Calculated properties

Co at the Σ7 (0001) twist grain boundary in hcp Ru, 0.75 solute atoms per nm² by PBEsol (remark: the same calculation in r2SCAN missed its lab check) → minimum segregation energy over all sites, relative to the most stable bulk Ru site (negative if bound) -0.19 eV